Calculated properties

DFT-LDA gives a neutral Sn-on-Ge antisite (site 6 of 6) in SnGe3 (space group R3m) (32-atom cell, Ge-rich) (remark: doubtful: it includes the strain energy of another functional's geometry) a ΔE_f of 0.1 eV.
hybrid DFT (HSE06) gives a neutral sulfur vacancy in tetragonal BiSO (space group I4/mmm) (30-atom supercell, elemental reference states) (remark: doubtful: it includes the strain energy of another functional's geometry) a ΔE_f of 0.4 eV.
DFT (PBEsol) gives tetragonal Sn2ZnLu (space group P4/nmm) a calculated E_g of 0.0 eV.
DFT-LDA predicts that the tetragonal Sn2Co4YGe4(001) surface (space group I-42m) (slab thickness = 12.5 Å) has a D(E) averaged from about 0.2 eV below to about 0.2 eV above E_F of 0.634 states/eV per atom.